First-principles data

Bi2O2S (I4/mmm), P substituting for O, 1 in 10 | PBEsol | lattice parameter along the a axis 3.894 Å | c-axis lattice parameter 12.05 Å | avg. dopant–NN distance (4 neighbors) 2.587 Å | per-atom volume change ΔV/V0 4.806 %
Au₂InGa₂, (0001) slab, thickness t ≈ 13 Å (ordered-cell indices), Sn substitution at the outermost Ga sites | r2SCAN | near-Fermi-level density of states (DOS, window half-width ≈ 0.2 eV) 0.527 states/eV per atom
In2Ga2Se3Te (P3m1), neutral In vacancy (next to 1 Ga and 3 Te), 32-atom cell | PBE+D3(BJ) | mean radial displacement of the defect's first coordination shell (positive outward) -0.259 Å | max. displacement of host atoms 1.937 Å
(010) TiSi surface (Cmmm, #65), 10.5 Å thin film | r2SCAN | surface energy σ 1.20 J/m^2
In₂GaAlAs₄ (R3m, #160), mercury at the gallium position, site fraction 1/4 | LDA | ΔE_sub 1.20 eV
(010) Li₂TiO₃ surface (C2/c, #15), 12.8 Å thin film | MACE-MPA-0 (machine-learned potential) | surface energy σ 1.78 J/m^2
NiSbSe (P213), (001) surface, 9.0 Å film | r2SCAN (remark: doubtful: it includes the strain energy of another functional's geometry) | surface energy σ 0.48 J/m^2
GeSb₂Te₄, two-dimensional (2D) nanosheet | LDA (remark: doubtful) | E_vac − E_VBM 4.80 eV